Simulation summary

crystal	functional	μ [D]
gaseous W(OH)Cl4F	ωB97X-D3(BJ)	3.12